Compound, Symmetry, Theory, C11 [GPa], C12 [GPa], C13 [GPa], C33 [GPa], C44 [GPa], C14 [GPa]
Sc₄RhCu₂Ga intermetallic, R3̄m, r²SCAN, 169, 80.6, 62.1, 189, 44.9, -11.8